DFT results

We ran PBE on rutile WO2 (space group P42/mnm) (remark: doubtful: it includes the strain energy of another functional's geometry) and found that its heat of formation is -1.8 eV/atom. When WO2 (P21/c) is measured, the formation enthalpy is -563 kJ/mol, or -1.95 eV/atom (298 K).
We ran PET-OMAD-S+D3(BJ) (machine-learned potential) on In4Te2SeS (space group Cm, monoclinic) and found that its heat of formation is -0.3 eV/atom.